Calculated properties

- LuAuAl (P31m), hafnium substituting for lutetium (Hf_{Lu}), site fraction 1/9: BEEF-vdW (remark: doubtful: it includes the strain energy of another functional's geometry) energy of substitution 0.7 eV
- Pb₄SnSSe₄ (R3m), phosphorus substituting for sulfur (P_{S}), site fraction 1/4: PET-OMAD-S (machine-learned potential) energy of substitution 1.2 eV
- CaC2-type yttrium dicarbide, barium substituting for yttrium (Ba_{Y}), site fraction 1/8: r2SCAN energy of substitution 2.3 eV
- Ta₃Ni (Pm-3n), gold substituting for nickel (Au_{Ni}), site fraction 1/8: LDA (remark: doubtful: it includes the strain energy of another functional's geometry) energy of substitution 0.0 eV
- lithium aluminum oxide (I4₁/amd), zinc substituting for aluminum (Zn_{Al}), site fraction 1/10: BEEF-vdW energy of substitution 6.0 eV
- ordered Sc₀.₅Al₀.₅N (P4mm), titanium substituting for scandium (Ti_{Sc}) (site 1 of 3), site fraction 1/12: r²SCAN+D3(BJ)-ATM energy of substitution 0.4 eV
- chalcopyrite copper gallium sulfide, antimony substituting for copper (Sb_{Cu}), site fraction 1/8: r2SCAN energy of substitution 3.4 eV
- Sc3SnN2 (P63/mmc), C substituting for N, 1 in 12: HSE06 energy of substitution 2.3 eV
- ScInGe₂O₇ (C2), zirconium substituting for scandium (Zr_{Sc}), site fraction 1/4: PBEsol energy of substitution 1.3 eV
- LiH2OCl (Pmma), N substituting for O, 1 in 8: BEEF-vdW (remark: doubtful: it includes the strain energy of another functional's geometry) energy of substitution 4.3 eV
- Mg₂AgInS₄ (I-42m), bismuth substituting for magnesium (Bi_{Mg}), site fraction 1/10: r²SCAN+rVV10 energy of substitution 4.7 eV
- corundum-type indium(III) sulfide, tellurium substituting for indium (Te_{In}), site fraction 1/16: LDA (remark: doubtful: it includes the strain energy of another functional's geometry) energy of substitution 2.6 eV
- stannite Cu2CdSnS4 (I-42m), As substituting for Sn, 1 in 4: PBEsol energy of substitution 1.5 eV
- ordered In₀.₅Al₁.₅BP₃ (P3m1), silicon substituting for aluminum (Si_{Al}) (site 1 of 3), site fraction 1/9: r2SCAN energy of substitution 1.5 eV
- CsNa₂Bi (P-3m1), tellurium substituting for bismuth (Te_{Bi}), site fraction 1/8: r2SCAN energy of substitution -1.2 eV
- Ca₂MgPd₄Sb₃ (P-4m2), cadmium substituting for calcium (Cd_{Ca}), site fraction 1/8: r2SCAN energy of substitution 2.7 eV
- NbNiAl₂ (P4/mmm), cadmium substituting for aluminum (Cd_{Al}), site fraction 1/16: rVV10 (remark: doubtful: it includes the strain energy of another functional's geometry) energy of substitution 1.5 eV
- Sc₂MnTeO₈ (Cmmm), vanadium substituting for tellurium, site fraction 1/4: HSE06 (remark: doubtful: it includes the strain energy of another functional's geometry) energy of substitution -1.4 eV
- Mn5Si3-type Y₅Si₃, silver substituting for yttrium (Ag_{Y}) (8-fold site), site fraction 1/30: HSE06 energy of substitution 1.6 eV
- Fe₅Co₃B₄ (Cm), zinc substituting for iron (Zn_{Fe}) (site 4 of 5), site fraction 1/15: HSE06 (remark: doubtful: it includes the strain energy of another functional's geometry) energy of substitution 1.0 eV
- β1-trinickel silicide, antimony substituting for silicon (Sb_{Si}), site fraction 1/8: MS-B86bl energy of substitution 1.5 eV
- NbSe₂IBr (P-1), sulfur substituting for iodine (S_{I}), site fraction 1/6: LDA (remark: doubtful: it includes the strain energy of another functional's geometry) energy of substitution 1.0 eV
- Cu3Sn (P63/mmc), Ir substituting for Sn, 1 in 6: PET-OMAD-S (machine-learned potential) energy of substitution 0.8 eV
- Co₅Ge₃ (P6₃/mcm), lead substituting for germanium (Pb_{Ge}), site fraction 1/12: r2SCAN energy of substitution 1.8 eV